First-principles data

Task: estimate the ωB97X-D3(BJ) result for the TS of the protolysis Ta(CH3)3Cl2(g) + HI(g) → Ta(CH3)2Cl2I(g) + CH4(g) (S = 0 pathway).
Answer: Ta···C separation in the bond undergoing cleavage 2.27 Å, order of the breaking tantalum-carbon bond from Mayer analysis 0.87, H···I separation in the bond undergoing cleavage 1.72 Å, order of the breaking hydrogen-iodine bond from Mayer analysis 0.69, d(Ta–I) of the forming bond 3.25 Å and Ta–I Mayer bond order (forming bond) 0.33

Task: estimate the r²SCAN ΔSCF on r²SCAN+rVV10 geometries result for a Cl atom (bonded to Al; accepting an H bond from N) of intact adsorbed AlMe2Cl on a-Si3N4 carrying 4.3 F and 4.3 NH per square nanometre (adsorbed at an areal density of 0.86/nm²) (remark: its lab check passed, but had no case like this; one small patch, and a learned potential made the glass; the surface is metastable, as it has a lower form).
Answer: Cl 2p3/2 BE (vs. E_vac of the adsorbate-free surface, one-point calibration to experiment) 203.29 eV

Q: What does r2SCAN meta-GGA give for the 11 non-hydroxyl O atoms (those within 4 Å of the defect) at interstitial H (charge +1; as a hydroxyl; nearest metals Zn at 2.4 Å, Zn at 2.6 Å, In at 2.7 Å, In at 2.9 Å and In at 2.9 Å) in amorphous In-Zn oxide (In:Zn = 2:1) (remark: not checked against measurements; a learned potential made the glass; without the cell's charged background, about 0.2 eV higher per unit of positive charge)?
A: The mean initial-state O 1s core-level shift (CLS) in binding energy vs. the same atoms without the defect is 0.12 eV.

Task: estimate the RPBE on rescaled r²SCAN geometries result for a free-standing (001) slab, 0.89 nm thick, of Cu3Al [No. 59] (8-layer slab, symmetric Al/Cu termination with the cut plane 0.77 Å above the nearest Cu layer beneath it, a shorter than b, T = 300 K, transport along [010]) (remark: not checked against measurements).
Answer: G_ball/W 9.37 G₀/nm, ballistic conductance per unit cross-sectional area 0.793 ×10¹⁵ S/m², ballistic G/A as a fraction of the bulk value 0.832 and bulk-normalized conductivity (CRTA, same τ as bulk) 0.785

Q: What does HSE06-D3(BJ)//r²SCAN+rVV10 give for the etch step *Al + *OH + HF(g) + HF(g) → *Al-F + HF(g) + H2O(g) (HF turning OH into H2O, with a second HF as the proton's relay) on hydroxyl-terminated α-Al2O3(0001) with 15.3 bridging OH groups per nm² (surface unit cell of 1.37 nm²) (remark: not checked against measurements; a barrierless path may exist; a higher saddle may lie on the way; a lower path may exist; a surface atom is also pulled from its site; the saddle covers only a later part of the step)?
A: The Ea from the adsorbed state is 1.78 eV and the transition state energy with respect to the separated reactants is 0.24 eV.

Task: estimate the HSE06 on r²SCAN geometries result for an In atom (bonded to 6 O at 2.10 to 2.26 Å) in non-crystalline In–Ga–Zn oxide with [In]:[Ga]:[Zn] = 3:1:1 (defect-free, melt-quenched sample 7) (remark: such values missed their lab check, which had only other elements; a learned potential made the glass).
Answer: ¹¹⁵In NMR quadrupolar coupling parameter C_Q 157 MHz

Q: What does DFT-LDA give for an antiparallel bilayer of CdI2-type CaCl2 midway between AbC AcB and AbC BaC stacking (site letters run upward through the stack, cations lowercase and anions uppercase) (remark: not checked against measurements)?
A: The stacking energy with respect to AbC AcB is 16.59 meV per unit cell and the interlayer spacing d (between the facing atomic planes) is 2.932 Å.

Task: estimate the optB86b-vdW on r²SCAN geometries result for dissolved Sb in Ru [P63/mmc] (remark: the same calculation in r2SCAN missed its lab check on differences between solutes).
Answer: Q_vac (equilibrium, from the most stable site) 4.73 eV

Q: What does binary-encounter-Bethe (BEB) theory on G0W0 levels//ωB97X-D3(BJ) give for gaseous NHBr2 (name: dibromoamine) (remark: this method missed its lab check)?
A: The maximum of the total ionization cross section σ_ion(E) for electron collisions is 10.7 Å².

Task: estimate the HSE06 on r²SCAN+rVV10 geometries result for antipolar orthorhombic (Pbca) ZrO2 with C on 3.12% of the anion sites and compensating vacancies on 3.12% of the O sites (stress-free, Zr32C2O60 cell) (remark: not checked against measurements).
Answer: highest occupied level relative to that of the polar Pca2_1 phase, aligned at the anions 0.02 eV and CBO with respect to the polar Pca21 phase, aligned at the anions -0.01 eV

Task: estimate the LAK on r²SCAN geometries result for a Zn atom (bonded to 4 O; 2.44 Å from the defect) at an O vacancy holding two H (charge +2; as one H on metal and a hydroxyl; the missing O was bonded to 1 Ga and 3 Zn; nearest metals Ga at 1.7 Å, Zn at 2.1 Å, Zn at 2.3 Å, Zn at 2.9 Å and Ga at 3.4 Å) in Ga-Zn-O in the amorphous phase (Ga:Zn at. ratio 1:2) (remark: such values missed their lab check; a learned potential made the glass; the sign means little, as η is near 1).
Answer: ⁶⁷Zn quadrupole coupling C_Q (eQV_zz/h) 20.4 MHz

Task: estimate the r2SCAN meta-GGA result for TaAl3 [I4/mmm] (D022 structure, under a constant hydrostatic pressure of 4 GPa, in tension along [001], other stresses relaxed, stress and strain counted from the hydrostatic state).
Answer: Ta-Al bond length (most elongated bond of this type) under a tensile strain of 12.5% 3.020 Å and Ta-Al bond length (most elongated bond of this type) under a tensile strain of 15% 3.059 Å

Q: What does HSE06 on r²SCAN+rVV10 geometries give for Al-substituted wurtzite ZnO (cation-site fraction 12.5%) with compensating cation vacancies (cation-site fraction 6.25%) (zero stress, single Zn39Al6O48 SQS, lowest-energy unconstrained switching path found, 48 f.u. reversed) (remark: not checked against measurements)?
A: The activation barrier for ferroelectric switching is 25.8 meV per formula unit.

Q: What does transition-state theory on r²SCAN+rVV10 with RPBE's prefactor give for a single Ti adatom at a type-A step edge (square microfacet) of Co(0001) (remark: this method missed its lab check on barriers)?
A: The adatom jump rate per path on the terrace at 25 °C is 2e+10 s⁻¹ and the adatom jump rate per path on the terrace at 100 °C is 5.4e+10 s⁻¹.

Q: What does r²SCAN+rVV10 give for perovskite CaTiO3 with 4 Ca replaced by La and 4 Ti by Sc in a supercell of 8 formula units (one quasi-random realization, no residual stress) (remark: not checked against measurements; the perovskite cell's tilts and polarity may come from its cation order)?
A: The excess energy over a mechanical mixture of 0.5 perovskite CaTiO3 and 0.5 perovskite LaScO3 is 76.2 meV per formula unit.

Task: estimate the PBEsol ΔSCF on r²SCAN+rVV10 geometries result for a C atom (bonded to H and 2 C, and to Ir of the surface; C-C 1.44 to 1.48 Å, C-surface Ir 2.23 Å) of intact adsorbed RuCp2 on bare Ir(111) slab (adsorbed at an areal density of 0.98/nm²) (remark: not checked against measurements; partly dissociated, with a bond stretched by over 18%; at best metastable, as a reacted form is lower).
Answer: C 1s core-level shift relative to C bonded to H, 2 C and Ru in gas-phase RuCp2 (adsorbate-free surface's work function added) -0.25 eV

Task: estimate the r2SCAN meta-GGA result for an O vacancy with added Cl near the interface of SiO2 on Si0.75Ge0.25(001) strained to Si (d_int = 0.3 Å (in Si0.75Ge0.25, from interface #1)) (remark: one site in one model; not checked against measurements).
Answer: E_bind of Cl (isolated-atom reference, positive = stable against loss of the atom), same charge 0 with and without the atom 2.38 eV, energy cost of removing the bound Cl as a free atom with the Fermi energy at the valence band edge Ev of Si0.75Ge0.25 3.00 eV, energy gain on capture of a neutral Cl atom from vacuum (Fermi level at the centre of the Si0.75Ge0.25 gap, positive if exothermic) 2.71 eV and BE w.r.t. free Cl atom (positive = bound, EF at Si0.75Ge0.25 CB edge) 2.44 eV

Task: estimate the harmonic transition-state theory on optB88-vdW//rev-vdW-DF2 result for HCHO(ads) → HCO(ads) + H(ads) on Mo(110) at a PF3 precoverage of 3.6 nm⁻² (1.12 nm² surface supercell) (remark: the same calculation in rev-vdW-DF2 missed its lab check on clean surfaces' barriers; any barrier to entering the layer is left out).
Answer: log₁₀ of the reaction probability per gas-surface collision at 300 °C, without blocking by the layer 0.0

Task: estimate the binary-encounter-Bethe (BEB) theory on G0W0 levels//ωB97X-D3(BJ) result for gaseous Sn(NMe2) (name: (dimethylamido)tin) (remark: not checked against measurements).
Answer: rate coefficient for ionization by electron impact (Maxwell–Boltzmann distribution, k_BT_e = 2 eV) 1.7e-15 m³/s, rate coefficient for ionization by electron impact (Maxwell–Boltzmann distribution, k_BT_e = 3 eV) 7.6e-15 m³/s, rate coefficient for ionization by electron impact (Maxwell–Boltzmann distribution, k_BT_e = 5 eV) 3.2e-14 m³/s and rate coefficient for ionization by electron impact (Maxwell–Boltzmann distribution, k_BT_e = 10 eV) 1.2e-13 m³/s

Task: estimate the LAK on r²SCAN geometries result for a Zn atom (with a share of the trapped electrons; neighbours O at 1.96, 2.21 and 2.31 Å; nearest metal Zn at 2.53 Å; 1.57 Å from the defect) at an O vacancy with one H 3.4 Å away (charge -1; as H on metal; the missing O was bonded to 2 Ga and 2 Zn; the metals nearest to the vacant site are Zn at 1.3 Å, Zn at 1.6 Å, Ga at 2.3 Å, In at 2.8 Å and Ga at 3.2 Å) in a-InGaZnO4 model prepared by cooling at 3 K/ps (remark: such values missed their lab check; a learned potential made the glass; it may ionize in a larger cell; metals trap two of the electrons, and in HSE06 such forms are almost never as stable as charge +1).
Answer: ⁶⁷Zn quadrupole coupling C_Q (eQV_zz/h) -30.5 MHz and electric field gradient asymmetry parameter 0.20

Q: What does transition-state theory on rev-vdW-DF2 give for a single Al atom adsorbed on 4H-SiC(0001) whose top-layer Si atoms each carry one H (remark: the same calculation in r2SCAN+rVV10 missed its lab check on barriers; the prefactor is assumed, and may be tenfold off; only a scale, as the barrier is under 3 kT)?
A: The jump rate per path along the easiest diffusion direction at 25 °C is 1.8e+12 s⁻¹, the jump rate per path along the easiest diffusion direction at 100 °C is 2.9e+12 s⁻¹, the jump rate per path along the easiest diffusion direction at 250 °C is 5.4e+12 s⁻¹ and the jump rate per path along the easiest diffusion direction at 400 °C is 8.1e+12 s⁻¹.

Task: estimate the PW6B95-D3(BJ)//ωB97X-D3(BJ) result for the gas-phase conversion of Ta(CH3)2(NH2)Cl2 to Ta(CH3)(NH2)2Cl2 via protonolysis by NH3 with release of CH4 (remark: the same calculation in ωB97M-V missed its lab check on activation energies).
Answer: 298 K activation enthalpy for the singlet channel measured from the separated-reactant asymptote 53.4 kJ mol⁻¹

Task: estimate the binary-encounter-Bethe (BEB) theory on G0W0 levels//ωB97X-D3(BJ) result for gaseous BiI2 (name: bismuth diiodide) (remark: this method missed its lab check).
Answer: maximum of the total ionization cross section σ_ion(E) for electron collisions 17.0 Å²

Q: What does ωB97M-V/SMD//B3LYP-D4 give for the aqueous cleavage of the Si-C bond of Si(OH)3-C6H5 (a cluster model of a low-k film, as made or after a plasma) by acid hydrolysis with H3O⁺ (3 further explicit waters, etchant at 1 mol/L, direct path with no adduct) (remark: this method missed its lab check; probably too high, as the hydronium must stay beside the bond)?
A: The ΔE‡_elec(gas) contribution to ΔG‡ (25 °C) is 16.1 kJ mol⁻¹, the continuum solvation correction ΔΔG_solv to the free-energy barrier at 25 °C is 53.0 kJ mol⁻¹, the ΔZPVE term in ΔG‡ (25 °C) is 0.9 kJ mol⁻¹, the thermal enthalpy term ΔH‡_therm of the Gibbs energy of activation at 25 °C is -4.2 kJ mol⁻¹ and the −TΔS‡ at 25 °C is 64.0 kJ mol⁻¹.

Q: What does optB86b-vdW give for a parallel bilayer van der Waals heterostructure of MgCl2 on HfS2 undergoing interlayer sliding from AbC AbC to AbC BcA (stacking notation starts at the bottom, capitals mark anions, common in-plane lattice imposed on the layers) (remark: not checked against measurements; this method probably binds layers somewhat too strongly)?
A: The E_bind in the AbC AbC stacking is 18.11 meV/Å², the interlayer slip barrier from AbC AbC stacking is 15.31 meV per unit cell, the interlayer sliding barrier per area (AbC AbC start) is 1.351 meV/Å² and the sliding energy barrier from AbC BcA stacking is 6.68 meV per unit cell.

Q: What does r2SCAN meta-GGA give for a Ga atom (bonded to 4 O; 2.57 Å from the defect) at interstitial H (charge -1; as a hydroxyl; nearest metals Ga at 2.6 Å, In at 2.7 Å, Ga at 2.8 Å, Ga at 2.9 Å and Ga at 3.2 Å) in In-Ga-O in the amorphous phase (In:Ga at. ratio 1:5) (remark: not checked against measurements; a learned potential made the glass; metals trap two of the electrons, and in HSE06 such forms are almost never as stable as charge +1; includes a lasting rearrangement of the glass; without the cell's charged background, about 0.2 eV higher per unit of positive charge; with the core hole its sign may differ)?
A: The Ga 1s binding energy shift in the initial-state approximation, relative to the Ga mean in the pristine film is 0.37 eV and the initial-state ΔBE(Ga 1s) vs. the same atom without the defect is 0.07 eV.

Q: What does RPBE//rev-vdW-DF2 give for Rh(CH2CHCH2)(CO)2* → Rh(CH2CHCH2)(CO)* + CO* on the Al/Rh-terminated RhAl(110) surface with 15.8 preadsorbed Al atoms/nm² (1.01 nm² surface supercell) (remark: the surface itself rearranges; it binds differently on the clean surface)?
A: The ΔΔE_TS (covered − clean, each vs. gas phase) is 1.24 eV.

Task: estimate the r²SCAN+rVV10 result for wurtzite ZnO with La on 12.5% of the cation sites and compensating vacancies on 6.25% of the cation sites (stress-free, one quasi-random Zn39La6O48 cell, lowest unconstrained path found for polarization reversal in 48 formula units).
Answer: transition-state cell volume normalised by the number of cation sites 24.72 Å³, lattice parameter ratio c/a of the transition-state structure 1.547 and calculated band gap (at the transition state) 1.50 eV

Q: What does r²SCAN ΔSCF on r²SCAN+rVV10 geometries give for an O atom (in Cl2MoO2; bonded to Mo) of reacted MoO2Cl2 (turned into Cl2FMoO2 (with F from the slab, on F and Ga)) on GaN(10-10), with one F on each top Ga and one H on each top N (adsorbed at an areal density of 1.01/nm²) (remark: its lab check passed, but had no case like this; other products may be lower)?
A: The O 1s BE (vs. E_vac of the adsorbate-free surface, one-point calibration to experiment) is 537.57 eV.

Task: estimate the r²SCAN + T-matrix and Boltzmann transport result for Cr(In) in bixbyite In2O3 [No. 206] (In site with C2 symmetry, neutral charge state, 3 unpaired electrons, defect concentration 1×10²⁰ cm⁻³) (remark: this method missed its lab check; leaves out scattering by the defect's spin or reorientation).
Answer: decrease in the lattice contribution to the thermal conductivity at 300 K 4.5 % and defect-induced thermal resistivity at 300 K 3.5 m K/kW

Task: estimate the r²SCAN+rVV10 result for an orthorhombic (Pca2_1) Hf0.5Zr0.5O2(001) ferroelectric capacitor with W(110) electrodes at zero bias (8 cation planes thick, ordered alloy, bcc W strained to fit the film, single domain, polarization counted from cubic fluorite, with Ga in place of all the outermost cations and 1/2 O removed for each outermost cation at its top interface, polarized toward the top interface, planes counted from the interface that the polarization points away from) (remark: not checked against measurements; an interface reacted).
Answer: N(EF) in cation plane 1 0.11 per eV per cation, N(EF) in cation plane 2 0.0056 per eV per cation, N(EF) in cation plane 3 0.00032 per eV per cation, N(EF) in cation plane 4 2.7e-05 per eV per cation, N(EF) in cation plane 5 6.2e-05 per eV per cation and N(EF) in cation plane 6 0.00082 per eV per cation

Q: What does DFT (PBEsol) give for the AlN(10-10)-supported Fe_2 cluster (bare support) (most stable configuration found, no reaction with the surface) (remark: the same calculation in r2SCAN+rVV10 missed its lab check)?
A: The energy released per atom when isolated adatoms aggregate into the cluster (positive if exothermic) is 0.76 eV, the binding energy of one atom to the rest of the adsorbed cluster, relative to an isolated adatom (positive if bound) is 1.52 eV, the energy per metal atom referenced to the bulk phase of the metal is 1.94 eV and the average binding energy per atom of the supported cluster, free-atom reference (positive = bound) is 3.72 eV.